Calculated properties

## HgCaO$_{2}$ (P6$_{3}$/mmc)
MACE-MPA-0 (machine-learned potential) results
volume: 18.0 Å³/atom